DFT results

aqueous-phase scission of the silicon–tin bond in Si(OH)$_{3}$-SnH$_{3}$ (a molecular model for SiGeSn) by the F⁻ ion, microsolvated by 3 extra waters, 1 mol/L etchant, associative route / ωB97M-V/C-PCM//B3LYP-D4 (remark: this method missed its lab check; the change with temperature is unreliable) / base-10 logarithm of the per-bond Eyring rate in s⁻¹ at 80 °C and an etchant concentration of 1 mol L⁻¹ 6.7
Ag substituting for Al at the Σ3 (112)[1-10] symmetric tilt grain boundary in CsCl-type NiAl, 2.49 solute atoms per nm² / PBEsol + Landauer transport (remark: the same calculation in r2SCAN missed its lab check on pure metals' clean boundaries; may not be converged) / change in specific resistance relative to the clean grain boundary 0.043 fΩ m² / specific resistance 0.324 fΩ m² / mean electron reflection probability 25.4 % / areal Landauer conductance 0.7836 ×10¹⁵ S/m²
(In, Sb) co-doped rutile TiO$_{2}$ with 2 In and 2 Sb on Ti sites in 8 formula units, zero-stress geometry in C2/m, lowest-energy atomic arrangement found, directions of the perfect rutile cell, taking a ≤ b / r2SCAN+rVV10 (remark: not checked against measurements) / unit-cell edge length a 4.671 angstrom / b-axis lattice constant 4.671 angstrom / unit-cell dimension c 3.088 angstrom / V/Z 33.69 Å3 / max. cell-angle deviation from 90° 0.6 degrees
cubic Si (space group Fd$\bar{3}$m, No. 227), Te substituting for Si at the Lomer dislocation, Burgers vector 1/2⟨110⟩, line along ⟨110⟩, glide plane (001), core structure: 5/7 ring, one defect per 15.4 Å of line / HSE06 on r2SCAN geometries (remark: the same calculation in r2SCAN missed its lab check; the crystal between the cell's cores is strongly sheared) / E$_{b}$ to the dislocation (E$_{b}$ > 0 attractive), E$_{F}$ at midgap, q$_{core}$ = +1, q$_{bulk}$ = +2 0.88 eV / binding energy to the dislocation in charge state +1 (positive = attractive) 1.07 eV / binding energy to the dislocation in charge state 0 (positive = attractive) 1.45 eV